formula & symmetry & case & functional & remark & result \\
\hline
ZrO$_{2}$ (polar orthorhombic Pca2₁) doped with Gd on 6.25% of the cation sublattice and charge-balanced by vacancies on 1.56% of O sites & - & (001) epitaxial film, +3% biaxial strain, alloy modeled by one Zr$_{30}$Gd$_{2}$O$_{63}$ SQS, polarization reversal of 32 formula units along the lowest path found without constraints & r²SCAN+rVV10 & 4f levels left out & volume per cation site (TS) 35.95 Å³; theoretical E$_{g}$ (at the transition state) 4.1 eV \\
ZnSe & - & H interstitial next to N incorporated on the Se sublattice, charge 0, C3v symmetry, atom: the defect's H, with 1 N as neighbours & r²SCAN & - & on-site IFC along the stiffest principal axis (rest of the lattice fixed) 39.0 eV/Å²; self-force constant along the middle principal axis with the rest of the lattice frozen 2.31 eV/Å²; smallest eigenvalue of the on-site force-constant matrix with all other atoms held fixed 2.31 eV/Å²; harmonic ZPE(H) − ZPE(D) 85 meV \\
amorphous indium gallium zinc oxide with an atomic ratio of In:Ga:Zn = 5:1:3 & - & Zn atom (bonded to 4 O; 3.99 Å from the defect) at an O vacancy holding one H (charge +1; as H on metal; the missing O was bonded to 3 In and 1 Zn; nearest metals In at 2.0 Å, In at 2.4 Å, In at 2.5 Å, Zn at 2.9 Å and In at 3.4 Å) & r²SCAN & such values missed their lab check; a learned potential made the glass; the structure isn't a minimum in HSE06; the sign means little, as η is near 1 & ⁶⁷Zn quadrupole coupling C_Q (eQV_zz/h) 21.1 MHz; electric field gradient asymmetry parameter 0.98 \\
gaseous N2F2 & - & name: difluorodiazene & binary-encounter-Bethe (BEB) theory on Hartree-Fock orbitals with an ωB97M-V threshold & not checked against measurements & electron ionization (EI) cross-section peak energy 116 eV \\
amorphous In-Ga-Zn oxide (In:Ga:Zn = 1:4:1) & - & O atom (bonded to 1 In and 2 Ga; 2.62 Å from the defect) at interstitial H (charge +1; as a hydroxyl; nearest metals Ga at 2.4 Å, Ga at 2.5 Å, Ga at 2.6 Å, Ga at 2.6 Å and In at 2.7 Å) & HSE06 on r²SCAN geometries & such values missed their lab check; a learned potential made the glass & nuclear quadrupole coupling constant C_Q of ¹⁷O 5.33 MHz \\
reaction Ru(C2H5)Cp(CO)2* → RuCp(CO)2* + C2H5* on Ru(10-11) & - & - & RPBE//rev-vdW-DF2 & further bonds break past the saddle & activation energy (E$_{a}$) relative to the adsorbed reactant state 0.70 eV; transition-state level on the energy profile, with the gas-phase reactant as zero 0.01 eV \\
SiCl$_{2}$I(ads) → SiCl$_{2}$(ads) + I(ads) on Ni-terminated δ-Ni$_{2}$Si(100) (axes b < a < c) & - & - & rev-vdW-DF2 & not checked against measurements; a bond is so stretched that an adsorbate may be little more than its pieces & energy of reaction with all species adsorbed separately -0.35 eV \\
a-SiO$_{2}$ surface, OH coverage 4.1 nm⁻² & - & reaction O-H* + O-Mo(NtBu)2(NMe2)* → (O)2Mo(NtBu)2* + HNMe2 (later ligand exchange; following O-H* + Mo(NtBu)2(NMe2)2 → O-Mo(NtBu)2(NMe2)* + HNMe2; the grafted Mo is bonded to one O of the surface), 1.45 nm² surface cell & r²SCAN+rVV10 & one patch of a glass that a learned potential made & Bader charge of the reacting O atom at the transition state -1.57 e; Bader charge of the reacting H atom at the transition state 0.55 e; Bader charge of the reacting Mo atom at the transition state 2.29 e; Bader charge of the reacting N atom at the transition state -1.19 e \\
fcc Ir Σ9[1$\bar{1}$0](221) STGB & - & - & r²SCAN + Landauer transport & this method missed its lab check & specific resistance (resistance × area) 0.636 fΩ m²; R̄ 55.4 %; Landauer conductance per unit area 0.8717 ×10¹⁵ S/m² \\
the gas-phase ion-pair formation e⁻ + CI → C⁺ + I⁻ + e⁻ & - & - & CCSD(T)//ωB97X-D3(BJ) & not checked against measurements & thermodynamic energy threshold E$_{thr}$ at 0 K 10.90 eV \\
gas-phase reaction between MoO$_{2}$Br$_{2}$ and N$_{2}$H$_{4}$ yielding the addition product MoO(NH$_{2}$NH)(OH)Br$_{2}$ & - & - & ωB97X-D3(BJ) & - & Δ$_{r}$S(298 K, 1 bar) -175.7 J/(mol K); ΣZPE(products) − ΣZPE(reactants) 5.8 kJ/mol \\
amorphous indium gallium zinc oxide with an atomic ratio of In:Ga:Zn = 10:1:1 & - & In atom (bonded to 5 O; to 6 O without the defect; 2.31 Å from the defect) at an O vacancy (charge 0; the missing O was bonded to 3 In; nearest metals In at 1.9 Å, In at 2.0 Å, In at 2.3 Å, In at 3.5 Å and In at 3.8 Å) & LAK on r²SCAN geometries & such values missed their lab check, which had only other elements; a learned potential made the glass; it may ionize in a larger cell & ¹¹⁵In nuclear quadrupole coupling constant (C_Q) 163 MHz \\
amorphous InGaZnO$_{4}$ quenched at 3 K/ps & - & Ga atom (bonded to 4 O; 3.46 Å from the defect) at an O vacancy holding one H (charge +1; as H on metal; the missing O was bonded to 2 In and 1 Zn; nearest metals Zn at 2.1 Å, In at 2.1 Å, In at 2.1 Å, Ga at 3.0 Å and Zn at 3.5 Å) & r²SCAN & such values missed their lab check; a learned potential made the glass & ⁷¹Ga NMR quadrupolar coupling parameter C_Q 17.4 MHz; electric field gradient asymmetry parameter 0.15 \\
clean Si(100)-p(2×2) surface with asymmetric dimers & - & Cl atom (bonded to Hf; one of 2 alike) of intact adsorbed HfCl4, adsorbate coverage of 0.85 per nm² & r²SCAN ΔSCF on r²SCAN+rVV10 geometries & its lab check passed, but had no case like this; at best metastable, as a reacted form is lower; less sure, as electrons probably drifted into a level that the hole pulls down & Cl 2p3/2 XPS peak position on a binding-energy scale zeroed at the adsorbate-free surface's vacuum level and calibrated with one measured line 203.79 eV \\
amorphous Al$_{2}$O$_{3}$ with 7.2×10¹⁴ OH/cm² & - & methoxo(methyl)bis(methylcyclopentadienyl)hafnium adsorbed, 2.22 nm² supercell & ωB97M-V//r²SCAN+rVV10 & not checked against measurements; includes a rearrangement of the surface; one patch of a glass that a learned potential made; the slab has a lower form & molecular adsorption energy (negative if bound) -1.59 eV \\
MgAl$_{2}$O$_{4}$ spinel & Fd$\bar{3}$m & Na incorporated on the Mg sublattice & HSE & a lower state may be missing; the host's gap may be too narrow; not checked against measurements & (0/−) thermodynamic transition level above the valence band edge 1.01 eV; (0/−) thermodynamic transition level below the conduction band edge 6.17 eV \\